DFT results

DFT-HSE06 run on zincblende InP, substitutional N impurity at the P site complexed with a substitutional N impurity at the P site finished: spin magnetic moment in the 0 charge state = 0 μB